First-principles data

Q: What does r²SCAN+rVV10 shifted to the HSE06 gap give for C₂₆H₂₈N₄O₁₀ (space group P1̄)?
A: The calculated absorption onset relative to the band gap is 0.00 eV, the direct absorption edge (α = 10 μm⁻¹) is 2.61 eV, the optical absorption coefficient for vertical transitions at a wavelength of 589 nm is 0.00 per μm and the ideal solar conversion efficiency of a 0.5 micron thick PV cell without phonon-assisted absorption is 10.6 %.